Computed values

| formula | system | method | result |
|---|---|---|---|
| one Mn atom on free-standing graphene with a single C vacancy whose 3 rim atoms are replaced by N | where it lands, in a periodic sheet of 71 atoms | r2SCAN+rVV10 | E_vac − EF on the atom's side 3.90 eV |
| gaseous SiH3⁺ | singlet, cation of: silyl radical | ωB97X-D3(BJ) | ZPE 0.609 eV |